Calculated properties

* an extra Bi atom in amorphous Mo2C, relaxed from the largest voids, mean over sites: r2SCAN meta-GGA (remark: not checked against measurements; a learned potential made the glass) dissolution energy relative to bulk Bi 3.41 eV